DFT results

Q: What does r²SCAN+SOC give for the (110) facet of tetragonal Pt2Ta (space group I4/mmm, tetragonal) (film thickness 4.8 Å) (remark: doubtful: it includes the strain energy of another functional's geometry)?
A: The specific surface energy is 1.88 J/m².

Task: estimate the HSE06 hybrid DFT result for CaCuO2 (space group Cmcm).
Answer: density of states N(E) averaged over approximately E_F ± 0.4 eV 0.113 states/eV per atom

Q: What does r2SCAN meta-GGA give for orthorhombic Sc8Se7N (space group Fmmm, orthorhombic) (pair in the close arrangement) (remark: doubtful)?
A: The pair interaction energy (negative = attractive) is -0.034 eV.

Q: What does DFT (PBEsol) give for orthorhombic GeSnC3 (space group Imm2, orthorhombic) (remark: doubtful: it relaxed to a cell whose proportions differ from the given one's by over 8%)?
A: The average volume per atom is 12.0 A^3/atom.